DFT results

HfO4Zr (space group Pc), iron incorporated on the hafnium sublattice (Fe_{Hf}), total spin moment of 6 μB in the 0 charge state and 5 μB in the -1 charge state by DD-r²SCAN + one-dimensional multiphonon theory with HSE06 coupling (remark: the same atoms are lower as another defect; the spin is unsure; the carrier changes its orbital on the way; the host also self-traps holes; from an extrapolated curve; near or past the s-wave limit, so it only shows fast capture; such values missed their lab check badly, and real capture can be far faster) -> hole capture cross-section σp at 300 K via direct multiphonon emission, defect charge q = -1 before capture 4.5e-13 cm²
rutile TiO2 (space group P42/mnm), Au on Ti's site, net spin 0 μB at charge +1 and 1 μB at charge 0 by DD-r²SCAN + one-dimensional multiphonon theory with HSE06 coupling (remark: one charge is never the lowest (negative U); depends on the cell's size; a lower state was found; from an extrapolated curve; other routes probably dominate; such values missed their lab check badly, and real capture can be far faster) -> electron capture cross-section σn at 300 K via direct multiphonon emission, defect charge q = +1 before capture 6.3e-16 cm²
corundum (Al2O3), cobalt incorporated on the aluminum sublattice (Co_{Al}), total spin moment of 3 μB in the -1 charge state and 2 μB in the -2 charge state by HSE06 + one-dimensional multiphonon theory (remark: such values missed their lab check badly, and real capture can be far faster) -> electron capture cross-section σn at 300 K via direct multiphonon emission, defect charge q = -1 before capture 1e-17 cm², electron capture cross-section σn at 150 K via direct multiphonon emission, defect charge q = -1 before capture 2.7e-18 cm², electron capture cross-section σn at 450 K via direct multiphonon emission, defect charge q = -1 before capture 1.8e-17 cm², nonradiative electron capture coefficient at 300 K, direct multiphonon emission, for a center initially in charge state -1 1.9e-10 cm³/s, activation energy of the electron capture cross-section near 300 K, charge state -1 0.04 eV
wurtzite AlN (space group P63mc), Mg on Al's site next to interstitial H, net spin 1 μB at charge -1 and 0 μB at charge -2 by HSE06 + one-dimensional multiphonon theory (remark: one charge is never the lowest (negative U); the pair isn't bound at some charges; other routes probably dominate; depends on where the coupling is taken; such values missed their lab check badly, and real capture can be far faster) -> hole capture cross-section σp at 300 K via direct multiphonon emission, defect charge q = -2 before capture 3.8e-21 cm², hole capture cross-section σp at 150 K via direct multiphonon emission, defect charge q = -2 before capture 5e-21 cm², hole capture cross-section σp at 450 K via direct multiphonon emission, defect charge q = -2 before capture 6e-21 cm², direct multiphonon hole capture coefficient at 300 K for the defect in charge state -2 3.6e-14 cm³/s, Ea(σp) near 300 K, q = -2 before capture 0.01 eV
monoclinic GaInO4Zn (space group P2/m), silicon-fluorine pair (Si_{Ga}–F_{i}), ordered cations, spin moment of 1 μB in the +1 charge state and 0 μB in the 0 charge state, with the 0 state in a metastable geometry by HISS + one-dimensional multiphonon theory with HSE06 coupling (remark: the same atoms are lower as another defect; one vibration describes it poorly; near or past the s-wave limit, so it only shows fast capture; such values missed their lab check badly, and real capture can be far faster) -> hole capture cross-section σp at 300 K via direct multiphonon emission, defect charge q = 0 before capture 1.3e-14 cm²
diamond cubic Si (space group Fd-3m), zinc-sodium pair (Zn_{Si}–Na_{i}), total spin moment of 1 μB in the 0 charge state and 0 μB in the -1 charge state by HSE06 + one-dimensional multiphonon theory (remark: from an extrapolated curve; near or past the s-wave limit, so it only shows fast capture; such values missed their lab check badly, and real capture can be far faster) -> hole capture cross-section σp at 300 K via direct multiphonon emission, defect charge q = -1 before capture 1e-13 cm², hole capture cross-section σp at 150 K via direct multiphonon emission, defect charge q = -1 before capture 9.5e-14 cm², hole capture cross-section σp at 450 K via direct multiphonon emission, defect charge q = -1 before capture 1.1e-13 cm², direct multiphonon hole capture coefficient at 300 K for the defect in charge state -1 1.6e-06 cm³/s, Ea(σp) near 300 K, q = -1 before capture 0.01 eV
4H-CSi, sulfur-carbon pair (S_{C}–C_{i}), at a hexagonal (h) C lattice site, total spin moment 1 μB in the +1 charge state and 0 μB in the 0 charge state, a metastable rather than ground state in the 0 charge state by r²SCAN + one-dimensional multiphonon theory with HSE06 coupling (remark: other routes probably dominate; depends on where the coupling is taken; such values missed their lab check badly, and real capture can be far faster) -> electron capture cross-section σn at 300 K via direct multiphonon emission, defect charge q = +1 before capture 5.3e-18 cm²
monoclinic HfO2, tantalum-hydrogen pair (Ta_{Hf}–H_{i}), N↑ − N↓ equivalent to 0 μB at q = +2 and 1 μB at q = +1, higher-lying local minimum at q = +1 by DD-r²SCAN + one-dimensional multiphonon theory with HSE06 coupling (remark: one charge is never the lowest (negative U); the pair isn't bound at some charges; from an extrapolated curve; near or past the s-wave limit, so it only shows fast capture; such values missed their lab check badly, and real capture can be far faster) -> electron capture cross-section σn at 300 K via direct multiphonon emission, defect charge q = +2 before capture 9.3e-15 cm²
Ge-I, aluminum-aluminum pair (Al_{Ge}–Al_{Ge}), total spin moment of 0 μB in the 0 charge state and 1 μB in the -1 charge state by HISS + one-dimensional multiphonon theory with HSE06 coupling (remark: a lower electronic state was found; the pair isn't bound at some charges; the carrier changes its orbital on the way; from an extrapolated curve; such values missed their lab check badly, and real capture can be far faster) -> electron capture cross-section σn at 300 K via direct multiphonon emission, defect charge q = 0 before capture 5.7e-20 cm²
hexagonal La2O3 (space group P-3m1), vanadium incorporated on the lanthanum sublattice, total spin moment of 1 μB in the +3 charge state and 0 μB in the +2 charge state by HSE06 + one-dimensional multiphonon theory (remark: the host also self-traps holes; such values missed their lab check badly, and real capture can be far faster) -> hole capture cross-section σp at 300 K via direct multiphonon emission, defect charge q = +2 before capture 1.2e-19 cm², hole capture cross-section σp at 150 K via direct multiphonon emission, defect charge q = +2 before capture 4.1e-21 cm², hole capture cross-section σp at 450 K via direct multiphonon emission, defect charge q = +2 before capture 5.8e-19 cm², direct multiphonon hole capture coefficient at 300 K for the defect in charge state +2 9.4e-13 cm³/s, Ea(σp) near 300 K, q = +2 before capture 0.11 eV
β-Ga2O3, vacancy-hydrogen pair (Vac_{Ga}–H_{i}), Ga site with 4 O ligands, mean bond length 1.84 Å, net spin moment 1 μB when the charge is -1 and 0 μB when it is -2, metastable geometry at charge -1 by HISS + one-dimensional multiphonon theory with HSE06 coupling (remark: such values missed their lab check badly, and real capture can be far faster) -> electron capture cross-section σn at 300 K via direct multiphonon emission, defect charge q = -1 before capture 4.1e-22 cm²
wurtzite ZnO (space group P63mc), Mo on Zn's site, net spin 1 μB at charge +3 and 2 μB at charge +2 by r²SCAN + one-dimensional multiphonon theory with HSE06 coupling (remark: from an extrapolated curve; other routes probably dominate; such values missed their lab check badly, and real capture can be far faster) -> electron capture cross-section σn at 300 K via direct multiphonon emission, defect charge q = +3 before capture 4.1e-15 cm²
tetragonal O3SrTi, gold incorporated on the titanium sublattice (Au_{Ti}), total spin moment of 0 μB in the +1 charge state and 1 μB in the 0 charge state by HISS + one-dimensional multiphonon theory with HSE06 coupling (remark: one charge is never the lowest (negative U); the carrier changes its orbital on the way; depends on the cell's size; may include a distortion of the host itself; such values missed their lab check badly, and real capture can be far faster) -> hole capture cross-section σp at 300 K via direct multiphonon emission, defect charge q = 0 before capture 1.2e-17 cm²
rutile SnO2 (space group P42/mnm), Ca on Sn's site, net spin 1 μB at charge -1 and 0 μB at charge -2 by HISS + one-dimensional multiphonon theory with HSE06 coupling (remark: other routes probably dominate; such values missed their lab check badly, and real capture can be far faster) -> electron capture cross-section σn at 300 K via direct multiphonon emission, defect charge q = -1 before capture 2.1e-22 cm²
zinc-blende SZn (space group F-43m), zinc vacancy defect (Vac_{Zn}), total spin moment of 0 μB in the 0 charge state and 1 μB in the -1 charge state by r²SCAN + one-dimensional multiphonon theory with HSE06 coupling (remark: the spin is unsure; one charge is never the lowest (negative U); one vibration describes it poorly; less sure for a partly filled level; from an extrapolated curve; other routes probably dominate; such values missed their lab check badly, and real capture can be far faster) -> hole capture cross-section σp at 300 K via direct multiphonon emission, defect charge q = -1 before capture 4.3e-24 cm²
wurtzite GaN (space group P63mc), S on N's site next to a vacancy of Ga, net spin 1 μB at charge -1 and 0 μB at charge -2 by HSE06 + one-dimensional multiphonon theory (remark: such values missed their lab check badly, and real capture can be far faster) -> electron capture cross-section σn at 300 K via direct multiphonon emission, defect charge q = -1 before capture 1.2e-20 cm², electron capture cross-section σn at 150 K via direct multiphonon emission, defect charge q = -1 before capture 1.6e-21 cm², electron capture cross-section σn at 450 K via direct multiphonon emission, defect charge q = -1 before capture 4.3e-20 cm², nonradiative electron capture coefficient at 300 K, direct multiphonon emission, for a center initially in charge state -1 3e-13 cm³/s, activation energy of the electron capture cross-section near 300 K, charge state -1 0.08 eV
baddeleyite (O2Zr), silver incorporated on the zirconium sublattice (Ag_{Zr}), total spin moment of 1 μB in the 0 charge state and 0 μB in the -1 charge state by HSE06 + one-dimensional multiphonon theory (remark: one charge is never the lowest (negative U); the same atoms are lower as another defect; the host also self-traps holes; from an extrapolated curve; near or past the s-wave limit, so it only shows fast capture; such values missed their lab check badly, and real capture can be far faster) -> hole capture cross-section σp at 300 K via direct multiphonon emission, defect charge q = -1 before capture 1.3e-14 cm², hole capture cross-section σp at 150 K via direct multiphonon emission, defect charge q = -1 before capture 2.8e-14 cm², hole capture cross-section σp at 450 K via direct multiphonon emission, defect charge q = -1 before capture 7.5e-15 cm², direct multiphonon hole capture coefficient at 300 K for the defect in charge state -1 8.1e-08 cm³/s, Ea(σp) near 300 K, q = -1 before capture -0.03 eV
quartz (O2Si) (space group P3_221), nitrogen-fluorine pair (N_{O}–F_{i}), total spin moment of 1 μB in the -1 charge state and 0 μB in the -2 charge state by HISS + one-dimensional multiphonon theory with HSE06 coupling (remark: it has rearranged away from the named sites; the pair isn't bound at some charges; one vibration describes it poorly; the repulsion is overstated; depends on where the coupling is taken; such values missed their lab check badly, and real capture can be far faster) -> electron capture cross-section σn at 300 K via direct multiphonon emission, defect charge q = -1 before capture 4.9e-21 cm²
cubic BN, Zn replacing B, total magnetic moment 1 μB for q = 0 and 0 μB for q = -1 by HSE06 + one-dimensional multiphonon theory (remark: from an extrapolated curve; near or past the s-wave limit, so it only shows fast capture; such values missed their lab check badly, and real capture can be far faster) -> hole capture cross-section σp at 300 K via direct multiphonon emission, defect charge q = -1 before capture 3.3e-14 cm², hole capture cross-section σp at 150 K via direct multiphonon emission, defect charge q = -1 before capture 6.4e-14 cm², hole capture cross-section σp at 450 K via direct multiphonon emission, defect charge q = -1 before capture 2.4e-14 cm², direct multiphonon hole capture coefficient at 300 K for the defect in charge state -1 3.8e-07 cm³/s, Ea(σp) near 300 K, q = -1 before capture -0.02 eV
cubic In2O3, nitrogen incorporated on the oxygen sublattice (N_{O}), total spin moment of 1 μB in the 0 charge state and 0 μB in the -1 charge state by DD-r²SCAN + one-dimensional multiphonon theory with HSE06 coupling (remark: depends on where the coupling is taken; such values missed their lab check badly, and real capture can be far faster) -> electron capture cross-section σn at 300 K via direct multiphonon emission, defect charge q = 0 before capture 1.5e-19 cm²
sinoite (N2OSi2), fluorine incorporated on the oxygen sublattice (F_{O}), N↑ − N↓ equivalent to 1 μB at q = 0 and 0 μB at q = -1, higher-lying local minimum at q = 0 by HSE06 + one-dimensional multiphonon theory (remark: one charge is never the lowest (negative U); it has rearranged away from the named sites; one vibration describes it poorly; near or past the s-wave limit, so it only shows fast capture; depends on where the coupling is taken; such values missed their lab check badly, and real capture can be far faster) -> electron capture cross-section σn at 300 K via direct multiphonon emission, defect charge q = 0 before capture 6.7e-14 cm², electron capture cross-section σn at 150 K via direct multiphonon emission, defect charge q = 0 before capture 7.9e-14 cm², electron capture cross-section σn at 450 K via direct multiphonon emission, defect charge q = 0 before capture 6.3e-14 cm², nonradiative electron capture coefficient at 300 K, direct multiphonon emission, for a center initially in charge state 0 1.2e-06 cm³/s, activation energy of the electron capture cross-section near 300 K, charge state 0 0.00 eV
zinc-blende GeSi (space group F-43m), gold incorporated on the silicon sublattice (Au_{Si}), ordered-alloy cell, N↑ − N↓ equivalent to 2 μB with defect charge +1 and 1 μB with defect charge 0 by HISS + one-dimensional multiphonon theory with HSE06 coupling (remark: the spin is unsure; from an extrapolated curve; such values missed their lab check badly, and real capture can be far faster) -> hole capture cross-section σp at 300 K via direct multiphonon emission, defect charge q = 0 before capture 2.5e-14 cm²
2H-S2W (space group P6_3/mmc), tungsten vacancy defect (Vac_{W}), total spin moment of 0 μB in the 0 charge state and 1 μB in the -1 charge state by HISS + one-dimensional multiphonon theory with HSE06 coupling (remark: the carrier changes its orbital on the way; other routes probably dominate; such values missed their lab check badly, and real capture can be far faster) -> hole capture cross-section σp at 300 K via direct multiphonon emission, defect charge q = -1 before capture 4.1e-14 cm²
zinc-blende AsGa (space group F-43m), arsenic-vacancy pair (As_{Ga}–Vac_{Ga}), total spin moment of 0 μB in the -1 charge state and 1 μB in the -2 charge state by DD-r²SCAN + one-dimensional multiphonon theory with HSE06 coupling (remark: such values missed their lab check badly, and real capture can be far faster) -> electron capture cross-section σn at 300 K via direct multiphonon emission, defect charge q = -1 before capture 6.6e-15 cm²